1. Pa2TeO8 [C2/m]: DFT (r2SCAN) average volume per atom 12.9 Å³ per atom
2. LiNbO3-type FeScO₃ [R3c]: hybrid DFT (HSE06) calculated electronic band gap 3.99 eV
3. Zn11In3 [Immm]: DFT (r2SCAN) lightness (L*) 95, CIE 1976 a* coordinate 0.00, color parameter b* -1, C* (CIELAB color) 1
4. zinc scandium aluminum oxide Zn₃ScAlO₆ [R3m]: hybrid DFT (HSE06) calculated electronic band gap 3.90 eV
5. GeV(BO₃)₂ [R-3]: r²SCAN+U Curie-Weiss temperature θCW -21 K
6. CaGe2O5 [P-1]: DFT (r2SCAN) CBM effective mass 0.37 m_0
7. magnesium cobalt silicide Mg₃Co₂Si [Fd-3m]: DFT (r2SCAN) zz component of the Mg electric-field-gradient tensor in its principal axis system -1.54 ×10²¹ V/m², (Vxx − Vyy)/Vzz at the Mg site 0.56, Mg quadrupolar coupling magnitude 7.42 MHz, highest zero-field quadrupole resonance frequency of the Mg nuclei 2.11 MHz, zz component of the Co electric-field-gradient tensor in its principal axis system 0.73 ×10²¹ V/m², (Vxx − Vyy)/Vzz at the Co site 0.00
8. Na3MnCr2S6 [C2/m]: r²SCAN shifted to the HSE06 gap refractive index at 589 nm for light polarized nearly perpendicular to the ab plane 2.48, refractive index for 589 nm light polarised parallel to the b-axis 3.02, RI at 589 nm (vibration direction 7° from a) 3.21